{"formula": "BaThFe6Ir2Sb24", "sg": "R-3", "xc": "r²SCAN", "shear modulus of elasticity [GPa]": 71, "elastic modulus [GPa]": 172}
{"formula": "LiMnCrO4 (lithium manganese chromium oxide)", "sg": "P4_122", "xc": "r²SCAN+U", "shear modulus of elasticity [GPa]": 78, "elastic modulus [GPa]": 198}